Computed values

When Si (space group Fd3̄m) ((111)[1̄1̄2] shear loading, all other σij = 0) is calculated with r2SCAN meta-GGA, the strain normal to the shear plane at 1.4% shear strain is 0.0 %, the strain normal to the shear plane at 3.5% shear strain is 0.0 %, the strain normal to the shear plane at 7% shear strain is 0.1 %, the strain normal to the shear plane at 10.5% shear strain is 0.3 %, the strain normal to the shear plane at 14% shear strain is 0.6 % and the strain normal to the shear plane at 17.5% shear strain is 0.8 %.